First-principles data

hydroxylated α-cristobalite SiO2(101) (single silanols, 4.9 OH/nm²), band of the O-H stretch of hydrogen-bonded OH bonded to Si (2 modes per cell) at the reacting site before the step Hf-O-H* + GaMe3 → Hf-O-GaMe2* + CH4 (earlier: HfCl4 binds at O-H and loses Cl as HCl, then H2O replaces the grafted group's Cl with OH, releasing HCl (three times)), in-plane cell area of 1.6 nm² by r2SCAN+rVV10 (remark: not checked against measurements) → absolute IR intensity A per cell (E-field perpendicular to the surface) 440 km/mol
otherwise hydrogen-saturated 2×1 silicon (001) surface, those unreacted Si-H bonds that were held in place (14 per cell) around the step Cl* + H* → HCl(g) (with one atom from each of two neighbouring top atoms that aren't dimerised (SiH-Cl and GeH-H); each site atom also has an outer H), in-plane cell area of 2.4 nm² by finite-field PBEsol (remark: not checked against measurements; the product may have lower forms; each bond is taken as a local mode) → total integrated IR intensity of their stretching bands after the step (out-of-plane polarization) 186 km/mol
TiN/o-HfO2/TiN stack in short circuit ((001)-oriented Pca2_1 film, Ti-terminated (111) electrodes), 8 cation planes thick, rock-salt TiN strained to fit the film, abrupt single-domain model, polarization counted from cubic fluorite, polarized from bottom to top, with one O moved from the film's outermost layer into the electrode at the top interface, one per 79 Å², neutral cell by LDA on r2SCAN+rVV10 geometries (remark: the same calculation in r2SCAN+rVV10 missed its lab check; an electrode reconstructed; the defect may be spread over several sites) → energy change on moving that oxygen atom into the electrode -0.19 eV
α-phase Ga2O3 (R-3c) where H occupies 1.04% of the O sites, dopant density 6.5 × 10²⁰ cm⁻³, periodically repeated neutral dopants, lattice constants fixed at the undoped r2SCAN values, no SOC by r2SCAN (remark: the same calculation in HSE06 missed its lab check) → rigid-band electron optical effective mass of the undoped host at equal carrier density 0.374 m₀, ħω_p (unscreened, undoped host in the RBA, equal electron density) 1.55 eV
Al-doped InAs (F-43m, 2.8×10²⁰ cm⁻³, 1.56% of In sites substituted), periodic impurity array (q = 0), undoped r2SCAN+rVV10 latt. params., w/o SOC by r2SCAN (remark: not checked against measurements) → CB velocity ratio (doped/undoped, corrected for zone folding, at the EF expected for 1 e⁻ per dopant) 1, fraction of spectral weight remaining in the unfolded conduction band at the one-electron-per-dopant filling level 100 %, site-projected CB weight on Al (at the filling level for 1 electron/dopant) 0.5 %, site-projected conduction-band weight (replaced atom, before doping, at the level reached with one electron per dopant) 1.0 %
wurtzite ZnO in P63mc, interstitial N, charge 0, spin 1/2, about Cs symmetry, nucleus: Zn with 1 N at 1.94 Å and 3 O at 1.97 to 1.99 Å, 1.94 Å from the atom with the most spin by PBEsol on HSE06 geometries → zinc-67 nuclear quadrupole coupling constant (NQCC) -11.5 MHz, Voronoi atomic spin population ρ 0.018 electrons
gas-phase oxidative addition NbHCp2 + SiH2Cl2 → NbH(SiH2Cl)Cp2Cl by collision-limit rate theory on ωB97M-V//ωB97X-D3(BJ) (remark: this method missed its lab check on rates; no saddle was found, and the real rate may be far lower; needs a change of spin, so may be far slower; may be far slower at low pressure; an atom bridges the metal and another atom in the product) → decadic logarithm of an upper limit on the high-pressure rate constant k∞ (cm³ molecule⁻¹ s⁻¹) on the singlet potential energy surface at 100 °C -9.6, decadic logarithm of an upper limit on the high-pressure rate constant k∞ (cm³ molecule⁻¹ s⁻¹) on the singlet potential energy surface at 200 °C -9.5, decadic logarithm of an upper limit on the high-pressure rate constant k∞ (cm³ molecule⁻¹ s⁻¹) on the singlet potential energy surface at 300 °C -9.5, decadic logarithm of an upper limit on the high-pressure rate constant k∞ (cm³ molecule⁻¹ s⁻¹) on the singlet potential energy surface at 400 °C -9.5
Al(dmap)Cl adsorbed on Al-terminated Ni2Al3(10-11), dmap: 1-dimethylamino-2-propoxide by rev-vdW-DF2 → net Bader charge of the adsorbate -0.73 e, work function shift on adsorption at 1 adsorbate per 1.21 nm² -1.20 eV, ω_max of the adsorbate (harmonic) 3055 1/cm
As2Se3 in C2/m, monoclinic, Ta_i by G0W0@r2SCAN + r2SCAN+rVV10 relaxation energies (remark: a lower state may be missing; the guest may have taken a host atom's site; spin-orbit coupling matters here, and is left out; less sure for a partly filled d or f shell; a charge may not be stable; an unsure finite-size correction; not converged with the cell's size; not checked against measurements) → (5+/4+) level relative to the valence band maximum 0.08 eV
atomic F on Si-terminated tetragonal WSi2(112) with 9.6 F per nm² preadsorbed, in-plane cell area 1.24 nm² by r2SCAN+rVV10//rev-vdW-DF2 (remark: the same calculation in rev-vdW-DF2 missed its lab check on clean surfaces; the surface itself rearranges; may include a further rebuilding of the surface) → ΔE_ads (negative for stable adsorption) -4.69 eV, change in adsorbate binding energy from the clean surface (positive = weakened, negative = strengthened) 0.91 eV
a-InGaO (In:Ga = 1:1), O atom (bonded to 2 In and 2 Ga at 1.91 to 2.32 Å), pristine, quenched model 8 by r2SCAN with semicore states (remark: such values missed their lab check; a learned potential made the glass) → ¹⁷O quadrupole coupling constant (C_Q) 3.17 MHz
clean Ir(111), surface Ir atom (bonded to 9 Ir, and to C of the adsorbate; 0.1 Å above the adsorbate-free surface's top heavy atom; one of 2 alike) beside the adsorbed product of the step Et* → CH2=CH2* + H* (earlier: Et is adsorbed alone), surface concentration Γ = 0.98 nm⁻² by r2SCAN on r2SCAN+rVV10 geometries (remark: the product may have lower forms) → ground-state partial charge on Ir from Bader analysis 0.06 e, final-state Bader charge of Ir, including the core-hole charge -0.12 e